1. As_Si substitutional defect at the coincidence interface formed by the Si-terminated (111) surfaces of NiSi₂ and zinc-blende SiC, solute coverage 1 atom per 1.13 nm², 9:13 coincidence cell, 13.9° rotation, SiC strained 2.9% and 2.9%: r2SCAN (remark: not checked against measurements; an idealized interface, with no sites tried inside the SiC; the conductor would break within itself first) free-surface segregation energy (substitutional, bulk NiSi₂ reference, solute on the NiSi₂ fracture face, negative = binding) -1.27 eV